r²SCAN gives a copper interstitial in corundum-type gallium(III) oxide (charge state +1) (remark: rough, as an atom is too loosely held to be harmonic) a Cu–O stretching force constant for the 6 nearest O neighbors of 3.1 eV/Å² and a Cu–Ga stretching force constant for the 2 nearest Ga neighbors of 8.2 eV/Å².